Crystal	Space group	Functional	Remark	Result
LaTiNbO₆	P3, #143	DFT (r2SCAN)	-	density 5.12 g/cm³; energy above competing phases 21 meV/atom; cohesive energy 6.94 eV/atom
GdCuW2O8	P-1	r2SCAN+U	the magnetic order is undecided	largest atomic moment 6.87 μB; magnetisation 0.54 T; lead of parallel spins over the best other order 0.0 meV per magnetic atom
NiMn2Te4	Fd-3m	DFT (r2SCAN)	-	density 6.43 g/cm³; energy above competing phases 68 meV/atom; cohesive energy 3.26 eV/atom; states at Fermi level 0.59 per eV per atom
Ag₂Ga₂Te₃S	C2, #5	HSEsol, of the electrons alone, at long wavelengths	-	birefringence 0.044; refractive index 2.873
Fe3Ir	Fm-3m	DFT (r2SCAN)	-	net moment 2.40 μB/atom
Na₂Sr₄N	I4₁/amd, #141	DFT (r2SCAN)	-	root-mean-square Fermi velocity 3.60 10⁵ m/s; plasma frequency along a 2.47 eV; plasma frequency along b 2.47 eV; plasma frequency along c 1.97 eV
Hf₄CN₃	R3̄m, #166	DFT (r2SCAN)	-	energy of formation -1.72 eV/atom
orthorhombic Sb2Se3	Pnma	a photodiode's simulation (drift-diffusion, with HSE06's gap and AMSET on r2SCAN's bands)	-	photodiode bandwidth 1.80 GHz; bandwidth-efficiency product 1.80 GHz; saturation current density 662.4 A/cm²; quantum efficiency at 780 nm 100 %